According to RPA on r2SCAN's orbitals, tungsten interstitial in amorphous TiO2 (total charge +6, sample mean over the set of cells) (remark: not checked against measurements; a learned potential made the glass; a saddle is unconfirmed; a lower path may be missing; from 1 of 3 cells) has a r2SCAN-referenced change in the barrier to diffuse 10 Å away from the lowest site of -0.07 eV.